First-principles data

(0001) face of bare cobalt, ordered monolayer of the carboxylic acid C12H22O2 (R-COOH → RCOO* + ½ H2, R = undec-10-enyl), 3.81 molecules per nm², 1 per cell
functional: rev-vdW-DF2
remark: not checked against measurements; uncertain by about 0.2 μB
change in the ferromagnetic slab's spin moment on coating: -0.1 μB per molecule